Compound  System  Method  Remark  Result
metathesis reaction TiCl4 + Al(CH3)3 → Ti(CH3)Cl3 + Al(CH3)2Cl in the gas phase  -  transition-state theory with Eckart tunneling on ωB97M-V//ωB97X-D3(BJ)  not checked against measurements; overstated, as the saddle lies below the reactants  log₁₀ reaction probability per collision (100 °C, high-pressure limit) -2.7; log₁₀ reaction probability per collision (200 °C, high-pressure limit) -3.2; log₁₀ reaction probability per collision (300 °C, high-pressure limit) -3.5; log₁₀ reaction probability per collision (400 °C, high-pressure limit) -3.7
clean Mo(110)  reaction Mo(C6H6)2 → C12H11Mo* + H* (by C-H scission) at a full inhibitor layer of acetic acid (bound by AcOH → C2H3O* + O* + ½ H2; 3.9 per nm²), less one molecule per cell,, 1.54 nm² cell, gas at 10 Pa  transition-state theory on r²SCAN+rVV10  not checked against measurements; a spectator ligand has slipped on or left its metal; a structure isn't fully relaxed; an unconfirmed saddle; the inhibitors move aside, over an unknown barrier; with estimated vibrations  log10 of the reactive sticking coefficient at 250 °C 0.0
vapor-phase Si2H6 addition to MoO2F2 producing MoO(SiH3O)(SiH3)F2  -  transition-state theory with Eckart tunneling on ωB97M-V//ωB97X-D3(BJ)  not checked against measurements; may be far slower at low pressure  log₁₀ reaction probability per collision (100 °C, high-pressure limit) -21.4; log₁₀ reaction probability per collision (200 °C, high-pressure limit) -18.0; log₁₀ reaction probability per collision (300 °C, high-pressure limit) -15.8; log₁₀ reaction probability per collision (400 °C, high-pressure limit) -14.2
gas-phase abstraction from RhH(CO)4 by CH3 to form Rh(CO)4 and CH4  -  transition-state theory with Eckart tunneling on ωB97M-V//ωB97X-D3(BJ)  not checked against measurements; overstated, as the saddle lies below the reactants  log₁₀ reaction probability per collision (100 °C, high-pressure limit) -3.5; log₁₀ reaction probability per collision (200 °C, high-pressure limit) -3.4; log₁₀ reaction probability per collision (300 °C, high-pressure limit) -3.4; log₁₀ reaction probability per collision (400 °C, high-pressure limit) -3.4
gas-phase reaction SiCl(CH3)3 + Si(O)(OSiH3)3 → SiCl(CH2)(CH3)2 + Si(OH)(OSiH3)3  second reactant: a molecular model of a non-bridging oxygen, which is an Si-O radical; surface modeled: silica  transition-state theory with Eckart tunneling on ωB97M-V//ωB97X-D3(BJ)  not checked against measurements; overstated, as the saddle lies below the reactants  log₁₀ reaction probability per collision (100 °C, high-pressure limit) -5.6; log₁₀ reaction probability per collision (200 °C, high-pressure limit) -6.0; log₁₀ reaction probability per collision (300 °C, high-pressure limit) -6.2; log₁₀ reaction probability per collision (400 °C, high-pressure limit) -6.3
a-HfO2 with a surface OH coverage of 6.7 per nm²  reaction OH* + HCOOH → O2CH* + H2O, 1.19 nm² cell, gas at 10 Pa  transition-state theory on rev-vdW-DF2//r²SCAN+rVV10  this method missed its lab check on sticking probabilities; an upper limit; no saddle was found; one patch of a glass that a learned potential made  log10 of the reactive sticking coefficient at 250 °C 0.0
vapor-phase conversion of IrF6 to Ir(N(CH3)2)F5 by protonolysis with HN(CH3)2 (byproduct HF)  -  transition-state theory with Eckart tunneling on ωB97M-V//ωB97X-D3(BJ)  this method missed its lab check on rates; needs a change of spin, so may be far slower; strong spin-orbit coupling is left out  log10 of the reaction probability per collision (100 °C, quartet path, high-pressure limit) -3.5; log10 of the reaction probability per collision (200 °C, quartet path, high-pressure limit) -3.4; log10 of the reaction probability per collision (300 °C, quartet path, high-pressure limit) -3.3; log10 of the reaction probability per collision (400 °C, quartet path, high-pressure limit) -3.2
gas-phase reaction WCl5 + cyclo[NHSiH2NHSiH2] → W(NHSiH2NHSiH2Cl)Cl4  second reactant: a molecular model of a silazane ring of two Si; surface modeled: silicon nitride  transition-state theory with Eckart tunneling on ωB97M-V//ωB97X-D3(BJ)  not checked against measurements; a structure keeps a stray imaginary mode; overstated, as the saddle lies below the reactants; strong spin-orbit coupling is left out  log₁₀ reaction probability per collision (100 °C, high-pressure limit) 0.0; log₁₀ reaction probability per collision (200 °C, high-pressure limit) -0.1; log₁₀ reaction probability per collision (300 °C, high-pressure limit) -0.7; log₁₀ reaction probability per collision (400 °C, high-pressure limit) -1.4
the gas-phase oxygen transfer Pt(CH3)2(cod) + N2O → PtO(CH3)2(cod) + N2  cod: 1,5-cyclooctadiene  transition-state theory with Eckart tunneling on ωB97M-V//ωB97X-D3(BJ)  this method missed its lab check on rates  log₁₀ reaction probability per collision (100 °C, high-pressure limit) -31.1; log₁₀ reaction probability per collision (200 °C, high-pressure limit) -25.2; log₁₀ reaction probability per collision (300 °C, high-pressure limit) -21.4; log₁₀ reaction probability per collision (400 °C, high-pressure limit) -18.7
the gas-phase protolysis MoF6 + N2H4 → Mo(NH2NH)F5 + HF  -  transition-state theory with Eckart tunneling on ωB97M-V//ωB97X-D3(BJ)  this method missed its lab check on rates  log₁₀ reaction probability per collision (100 °C, high-pressure limit) -9.6; log₁₀ reaction probability per collision (200 °C, high-pressure limit) -8.6; log₁₀ reaction probability per collision (300 °C, high-pressure limit) -7.9; log₁₀ reaction probability per collision (400 °C, high-pressure limit) -7.4
metathesis reaction TaI5 + SiH2Cl2 → TaHI4 + SiHCl2I in the gas phase  -  transition-state theory with Eckart tunneling on ωB97M-V//ωB97X-D3(BJ)  not checked against measurements  log₁₀ reaction probability per collision (100 °C, high-pressure limit) -15.4; log₁₀ reaction probability per collision (200 °C, high-pressure limit) -13.4; log₁₀ reaction probability per collision (300 °C, high-pressure limit) -12.2; log₁₀ reaction probability per collision (400 °C, high-pressure limit) -11.2
hydroxylated monoclinic ZrO2(-111), with 4.5 bridging OH per nm²  reaction Ru(tmm)(CO)3 → Ru(tmm)(CO)2* + CO (Ru(tmm)(CO)3 = tricarbonyl(trimethylenemethane)ruthenium) at a full inhibitor layer of acetic acid (bound by AcOH + OH* → C2H3O2* + H2O; 4.5 per nm²), less one molecule per cell,, 1.33 nm² cell, gas at 10 Pa  transition-state theory on ωB97M-V//r²SCAN+rVV10  not checked against measurements; no saddle was found; the products lie above the transition state; with estimated vibrations  log10 of the reactive sticking coefficient at 250 °C -11.3
the gas-phase silylation MoOF4 + SiH4 → MoO(SiH3)F3 + HF  -  transition-state theory with Eckart tunneling on ωB97M-V//ωB97X-D3(BJ) (ωB97X-V for some structures)  not checked against measurements  log₁₀ reaction probability per collision (100 °C, high-pressure limit) -29.5; log₁₀ reaction probability per collision (200 °C, high-pressure limit) -24.0; log₁₀ reaction probability per collision (300 °C, high-pressure limit) -20.4; log₁₀ reaction probability per collision (400 °C, high-pressure limit) -17.8
gas-phase reaction SiCl(CH3)3 + Si(NH2)(OSiH3)3 → Si(CH3)3(NH2) + SiCl(OSiH3)3  second reactant: a molecular model of an amino group on oxide; surface modeled: silicon oxynitride  transition-state theory with Eckart tunneling on ωB97M-V//ωB97X-D3(BJ)  not checked against measurements  log₁₀ reaction probability per collision (100 °C, high-pressure limit) -19.1; log₁₀ reaction probability per collision (200 °C, high-pressure limit) -16.9; log₁₀ reaction probability per collision (300 °C, high-pressure limit) -15.4; log₁₀ reaction probability per collision (400 °C, high-pressure limit) -14.3
clean W(110)  reaction TiCl4 → TiCl2* + Cl* + Cl* (in which further bonds part too), 1.13 nm² cell, gas at 10 Pa  transition-state theory on rev-vdW-DF2//r²SCAN+rVV10  this method missed its lab check on sticking probabilities; an upper limit; no saddle was found  log10 of the reactive sticking coefficient at 250 °C 0.0
amorphous Si3N4 with 4.3×10¹⁴ cm⁻² NH2 and 4.3×10¹⁴ cm⁻² NH  reaction [C5H7O2]* + Ru(chd)(CO)3 → [C5H7O2]Ru(chd)(CO)2* + CO (Ru(chd)(CO)3 = tricarbonyl(1,3-cyclohexadiene)ruthenium) at a full inhibitor layer of acetylacetone (enol) (bound by Hacac + NH2* → C5H7O2* + NH3; 3.4 per nm²), 1.16 nm² cell, gas at 10 Pa  transition-state theory on rev-vdW-DF2//r²SCAN+rVV10  not checked against measurements; its edge-sharing tetrahedra may be unusually reactive; no saddle was found; one patch of a glass that a learned potential made; the products lie above the transition state; the slab has a lower form; with estimated vibrations  log10 of the reactive sticking coefficient at 250 °C -11.9
gas-phase abstraction Ru(C2H5)Cp(CO)2 + NH2 → Ru(C2H4)Cp(CO)2 + NH3  -  transition-state theory with Eckart tunneling on ωB97M-V//ωB97X-D3(BJ)  not checked against measurements  log₁₀ reaction probability per collision (100 °C, high-pressure limit) -7.1; log₁₀ reaction probability per collision (200 °C, high-pressure limit) -6.6; log₁₀ reaction probability per collision (300 °C, high-pressure limit) -6.2; log₁₀ reaction probability per collision (400 °C, high-pressure limit) -5.9
clean TiN (100) facet  reaction [C4H9O3P]H* + Ru(EtCp)(dmpd) → [C4H9O3P]Ru(EtCp)* + Hdmpd (Ru(EtCp)(dmpd) = (2,4-dimethylpentadienyl)(ethylcyclopentadienyl)ruthenium) at a full inhibitor layer of butylphosphonic acid (bound by BuPO3H2 → PC4H10O3* + ½ H2; 5.6 per nm²), 1.78 nm² cell, gas at 10 Pa  transition-state theory on r²SCAN+rVV10  not checked against measurements; from a constrained structure, not a true saddle; with estimated vibrations  log10 of the reactive sticking coefficient at 250 °C -85.2
clean Ru(0001)  reaction RuO4 → RuO3* + O* at a full inhibitor layer of ethanol (bound by EtOH → C2H5O* + ½ H2; 5.7 per nm²), 1.57 nm² cell, gas at 10 Pa  transition-state theory on optB88-vdW//r²SCAN+rVV10  not checked against measurements; a higher saddle may lie on the way; from a constrained structure, not a true saddle; its electronic state is in doubt; the inhibitors move aside, over an unknown barrier; with estimated vibrations  log10 of the reactive sticking coefficient at 250 °C 0.0
gas-phase conversion of WF6 to WClF5 via protonolysis by HCl with release of HF  -  transition-state theory with Eckart tunneling on ωB97M-V//ωB97X-D3(BJ)  this method missed its lab check on rates; part of the path wasn't followed, so the barrier may be higher  log₁₀ reaction probability per collision (100 °C, high-pressure limit) -18.6; log₁₀ reaction probability per collision (200 °C, high-pressure limit) -15.4; log₁₀ reaction probability per collision (300 °C, high-pressure limit) -13.3; log₁₀ reaction probability per collision (400 °C, high-pressure limit) -11.8
gas-phase oxidative addition Ir(MeCp) + NH3 → IrH(MeCp)(NH2)  -  transition-state theory with Eckart tunneling on ωB97M-V//ωB97X-D3(BJ)  this method missed its lab check on rates; in ωB97M-V at 300 °C it's limited by collisions, so only an upper bound; needs a change of spin, so may be far slower; overstated, as the saddle lies below the reactants; may be far slower at low pressure; strong spin-orbit coupling is left out  log10 of the per-collision reaction probability at 100 °C for the triplet pathway in the high-pressure limit 0.0; log10 of the per-collision reaction probability at 200 °C for the triplet pathway in the high-pressure limit 0.0; log10 of the per-collision reaction probability at 300 °C for the triplet pathway in the high-pressure limit 0.0; log10 of the per-collision reaction probability at 400 °C for the triplet pathway in the high-pressure limit -0.1
a-TiO2 with a surface OH coverage of 4.1 per nm²  reaction Ru(tmm)(CO)3 → Ru(tmm)(CO)2* + CO (Ru(tmm)(CO)3 = tricarbonyl(trimethylenemethane)ruthenium) at a full inhibitor layer of 3-hexyne (bound by hexyne + H* → C6H11*; 2.7 per nm²), 1.46 nm² cell, gas at 10 Pa  transition-state theory on r²SCAN+rVV10  not checked against measurements; no saddle was found; one patch of a glass that a learned potential made; the products lie above the transition state; with estimated vibrations  log10 of the reactive sticking coefficient at 250 °C -23.0
the gas-phase ligand exchange Si(CH3)3(N(CH3)2) + Zn(C2H5)2 → Si(CH2CH3)(CH3)3 + Zn(N(CH3)2)(C2H5)  -  transition-state theory with Eckart tunneling on ωB97M-V//ωB97X-D3(BJ)  not checked against measurements  log₁₀ reaction probability per collision (100 °C, high-pressure limit) -25.9; log₁₀ reaction probability per collision (200 °C, high-pressure limit) -22.2; log₁₀ reaction probability per collision (300 °C, high-pressure limit) -19.7; log₁₀ reaction probability per collision (400 °C, high-pressure limit) -18.0
the gas-phase silylation SiHCl3 + SiHCl3 → Si2Cl6 + H2  -  transition-state theory with Eckart tunneling on ωB97M-V//ωB97X-D3(BJ)  not checked against measurements  log₁₀ reaction probability per collision (100 °C, high-pressure limit) -46.3; log₁₀ reaction probability per collision (200 °C, high-pressure limit) -37.8; log₁₀ reaction probability per collision (300 °C, high-pressure limit) -32.1; log₁₀ reaction probability per collision (400 °C, high-pressure limit) -28.1